{"formula": "Ge₂PbSi₂", "sg": "Imm2", "xc": "PET-OMAD-S (machine-learned potential)", "remark": "without LO-TO splitting", "ω_max(Γ) [1/cm]": 436}